Computed values

Crystal	Space group	System	Theory	Remark	Result
triclinic La₄RuGa₂	P1	-	PBEsol	-	lattice constant a 7.148 Å; lattice constant b 7.720 Å; lattice constant c 7.765 Å
tetragonal In₈Sn	I4/mmm	(110) face, 6.8 Å slab	r2SCAN	-	mean distance to the nearest neighbour 3.185 Å; distance between the film's outermost nuclei 4.585 Å; shortest distance between two atoms 3.136 Å
cubic La₂Sn₂O₇	Fd-3m	Si(Sn) center, 1-in-8 replacement	HSE06	-	substitution energy -1.7 eV
PtAg₂	-	(10-11)-oriented film, ~11 Å thick ({511} of the parent cubic lattice), outermost Ag replaced by Pd	PBEsol	-	work function 5.1 eV
PdSn	P63/mmc	(10-10) surface, 3.5 Å film	HISS	doubtful: it includes the strain energy of another functional's geometry	surface energy 1.0 J/m2
cubic ordered Mg₀.₅Zn₀.₅Ni₂	F-43m	-	PBEsol	-	density of states within about 0.4 eV of the Fermi level 0.946 states/eV per atom
tetragonal MnPtCu₂	I4/mmm	(100) face, 5.5 Å slab	r2SCAN+rVV10	-	density of states within about 0.2 eV of the Fermi level 0.448 states/eV per atom; spin polarisation near the Fermi level -21.25 %; largest spin moment on one atom 4.378 μB
Li2CaI4	C2/m	(110) surface, 13.0 Å film	HSE12s	-	theoretical smallest direct gap 4.952 eV
SrAu2Cu	R-3m	(10-10) surface, 3.8 Å film	SevenNet-l3i5 (machine-learned potential)	-	surface energy 0.7 J/m2
monoclinic Ca₂La₂InSnGe₄	P2/m	-	WC	-	density of states within about 0.4 eV of the Fermi level 0.404 states/eV per atom
orthorhombic Ni₅B₃	Fmmm	Pt(Ni) center (4-fold site), 1-in-20 replacement	BEEF-vdW	doubtful: it includes the strain energy of another functional's geometry	substitution energy 1.2 eV
trigonal SrCoAsO₆	P312	(11-20) face, 7.3 Å slab	HSE06	-	theoretical band gap 2.0 eV
monoclinic Ag₂Cu₃F₈	C2/m	-	HSE12s	-	net magnetic moment 0.2 μB/atom
orthorhombic Cd₂HgMg₂S₄Se	Imm2	-	r2SCAN-L	doubtful: it includes the strain energy of another functional's geometry	energy of mixing from Cd3Mg2S4Se and Hg3Mg2S4Se in the Imm2 structure 0.060 meV/atom
tetragonal Sr₅Cu₂O₈	I4/mmm	V(Sr)⁰ center (site 2 of 2), 45-atom simulation cell	DD-RSH-CAM	-	theoretical gap between filled and empty levels 1.021 eV; net spin moment of the cell 2 μB; largest spin moment on one atom 0.601 μB
orthorhombic Hf₄TiW	Amm2	-	WC	-	volume 20 Å³/atom